Calculations on HfCl4 adsorbed on a full inhibitor layer of (dimethylamino)trimethylsilane (bound by SiMe3(NMe2) + H* → SiC3H9* + C2H7N; 2.0 per nm²) on β-Si3N4(0001) with 6.0 OH and 6.0 NH per nm² (1.50 nm² cell) with optB88-vdW//r2SCAN+rVV10 (remark: not checked against measurements; the slab has a lower form) yield a molecular ΔE_ads (negative for binding) of -0.44 eV.
With HSE06-D3(BJ)//r2SCAN+rVV10, we obtain for RuO4 adsorbed on a full inhibitor layer of butyltrihydroxysilane (bound by Si(nBu)(OH)3 → SiC4H11O3* + H*; 2.8 per nm²), less one molecule per cell, on SiOCH, modeled as methylated amorphous SiO2 with 2.8 Si-CH3 and 1.4 OH per nm² (1.45 nm² surface unit cell) (remark: not checked against measurements; one patch of a glass that a learned potential made; the slab may have a lower form) a molecular ΔE_ads (negative for binding) of -0.82 eV.
Calculations on bis(ethylcyclopentadienyl)ruthenium adsorbed on a full inhibitor layer of acetic acid (bound by AcOH → C2H3O2* + ½ H2; 7.6 per nm²), less one molecule per cell, on clean Ru(0001) (1.57 nm² surface unit cell) with optB88-vdW//r2SCAN+rVV10 (remark: not checked against measurements) yield a molecular ΔE_ads (negative for binding) of -0.81 eV.
Calculations on HfCl4 adsorbed on a full inhibitor layer of butylphosphonic acid (bound by BuPO3H2 + OH* → PC4H10O3* + H2O; 5.6 per nm²), less one molecule per cell, on Cu2O(100) with 5.6×10¹⁴ cm⁻² bridging OH (copper native oxide model) (1.43 nm² surface unit cell) with r2SCAN+rVV10 (remark: not checked against measurements; the adsorbed precursor has a lower state, perhaps behind a barrier; the reference layer relaxed to a lower form) yield a molecular ΔE_ads (negative for binding) of -0.50 eV.
Calculations on tetrakis(dimethylamido)hafnium adsorbed on amorphous MoO3 with 4.1 OH per nm² (a model of molybdenum's native oxide) (1.46 nm² cell) with rev-vdW-DF2//r2SCAN+rVV10 (remark: not checked against measurements; an electron probably moves on adsorption; one patch of a glass that a learned potential made) yield a molecular ΔE_ads (negative for binding) of -1.82 eV.
With optB88-vdW//r2SCAN+rVV10, we obtain for tetrakis(ethylmethylamido)hafnium adsorbed on a full inhibitor layer of aniline (bound by aniline + OH* → C6H6N* + H2O; 4.2 per nm²), less one molecule per cell, on OH-terminated amorphous HfO2 (6.7 OH nm⁻²) (1.19 nm² surface unit cell) (remark: not checked against measurements; crowded by its periodic images; one patch of a glass that a learned potential made) a molecular ΔE_ads (negative for binding) of -1.29 eV.
Calculations on tricarbonyl(trimethylenemethane)ruthenium adsorbed on a full inhibitor layer of hexafluoroacetylacetone (enol) (bound by Hhfac → C5HO2F6* + ½ H2; 2.8 per nm²) on clean (100) surface of TiN (1.78 nm² surface unit cell) with rev-vdW-DF2//r2SCAN+rVV10 (remark: not checked against measurements; its electronic state is in doubt) yield a molecular ΔE_ads (negative for binding) of -0.35 eV.
Calculations on MoCl5 adsorbed on a full inhibitor layer of isopropanol (bound by iPrOH → C3H7O* + ½ H2; 4.0 per nm²), less one molecule per cell, on clean W(110) (1.48 nm² surface unit cell) with optB88-vdW//r2SCAN+rVV10 (remark: not checked against measurements; its electronic state is in doubt) yield a molecular ΔE_ads (negative for binding) of -4.55 eV.
With optB88-vdW//r2SCAN+rVV10, we obtain for PH3 adsorbed on Si(100)-(2×1), with one H on each dimer atom (1.18 nm² cell) (remark: not checked against measurements) a molecular ΔE_ads (negative for binding) of -0.26 eV.
With optB88-vdW//r2SCAN+rVV10, we obtain for H2 adsorbed on amorphous Al2O3 (7.2 OH per nm²) with Mo(NtBu)2(NMe2)2 chemisorbed at a surface O-H site as O-Mo(NtBu)2(NMe2)* after loss of one dimethylamine molecule (2.22 nm² surface unit cell) (remark: not checked against measurements; one patch of a glass that a learned potential made; the precursor's own reaction is doubtful; the slab has a lower form) a molecular ΔE_ads (negative for binding) of -0.10 eV.
Calculations on pentakis(dimethylamido)tantalum adsorbed on a full inhibitor layer of acetylacetone (enol) (bound by Hacac → C5H7O2* + ½ H2; 2.7 per nm²), less one molecule per cell, on clean Cu(111) (1.48 nm² surface unit cell) with rev-vdW-DF2//r2SCAN+rVV10 (remark: not checked against measurements) yield a molecular ΔE_ads (negative for binding) of -0.81 eV.
Calculations on MoOCl4 adsorbed on a full inhibitor layer of butanal (bound by butanal → C4H7O* + ½ H2; 5.9 per nm²) on clean Mo(110) (1.54 nm² surface unit cell) with rev-vdW-DF2//r2SCAN+rVV10 (remark: not checked against measurements; the adsorbed precursor is ionized, so this holds only at about one per cell) yield a molecular ΔE_ads (negative for binding) of -1.66 eV.
Calculations on tetrakis(dimethylamido)hafnium adsorbed on a full inhibitor layer of (dimethylamino)trimethylsilane (bound by SiMe3(NMe2) + H* → SiC3H9* + C2H7N; 3.4 per nm²) on amorphous TiO2 with 4.1 OH per nm² (1.46 nm² cell) with rev-vdW-DF2//r2SCAN+rVV10 (remark: not checked against measurements; one patch of a glass that a learned potential made) yield a molecular ΔE_ads (negative for binding) of -0.57 eV.
With rev-vdW-DF2//r2SCAN+rVV10, we obtain for bis(acetylacetonato)dicarbonylruthenium adsorbed on amorphous WO3 with 4.1 × 10¹⁴ OH/cm² (model of W native oxide) (1.46 nm² surface unit cell) (remark: not checked against measurements; one patch of a glass that a learned potential made) a molecular ΔE_ads (negative for binding) of -1.05 eV.